[r2SCAN+D3(BJ)] Zr2S3Se (P3m1), neutral S vacancy defect (v_S) (site 3 of 3), pure-element reservoirs, 54-atom supercell (remark: doubtful): formation energy = 3.87 eV
[DFT (PBE)] BaPbS2O8 (Pmc21), neutral Pb antisite on the S site (Pb_S) (site 1 of 2), pure-element reservoirs, 24-atom supercell (remark: doubtful: the cell, or its vacuum, may be too small for this result): formation energy = 7.71 eV
[SevenNet-0 (machine-learned potential)] HfZrCrN3 (P3m1), neutral N vacancy (next to 3 Cr and 3 Hf), 36-atom cell, from the pure elements: formation energy = 2.12 eV
[PBE+D3(BJ)] Sb2Te3 (R-3m), neutral Sb vacancy, 35-atom cell, Te-rich: formation energy = 1.28 eV
[DFT (PBEsol)] GeSi2N4 (R3m), neutral N vacancy defect (v_N) (site 3 of 4), pure-element reservoirs, 28-atom supercell: formation energy = 4.39 eV
[MACE-MPA-0 (machine-learned potential)] Li4Au2SiSn (R3m), neutral Sn vacancy defect (v_Sn), pure-element reservoirs, 32-atom supercell: formation energy = 1.13 eV
[PET-OMat-S (machine-learned potential)] HfPtSi (Pnma), neutral Pt-on-Si antisite, 24-atom cell, from the pure elements: formation energy = 0.78 eV
[DFT (PBE)] WTi3C4 (R-3m), neutral W antisite on the Ti site (W_Ti) (site 2 of 2), pure-element reservoirs, 32-atom supercell: formation energy = 1.24 eV
[r2SCAN+D3(BJ)-ATM] ZrSnC2 (P3m1), neutral Zr vacancy defect (v_Zr) (site 3 of 4), pure-element reservoirs, 48-atom supercell (remark: doubtful: it includes the strain energy of another functional's geometry): formation energy = 8.92 eV
[DFT-LDA] ZrTiSi2 (P21/m), neutral Zr vacancy defect (v_Zr), pure-element reservoirs, 32-atom supercell (remark: doubtful: it includes the strain energy of another functional's geometry): formation energy = 4.16 eV
[DFT (PBEsol)] ZrTiN2 (Cmmm), neutral Zr vacancy defect (v_Zr) (site 1 of 2), pure-element reservoirs, 32-atom supercell (remark: doubtful): formation energy = 3.36 eV
[RPBE] Ta2NbSi6 (C222), neutral Ta-on-Si antisite (next to 3 Nb, 9 Si and 2 Ta), 36-atom cell, from the pure elements (remark: doubtful: it includes the strain energy of another functional's geometry): formation energy = 2.37 eV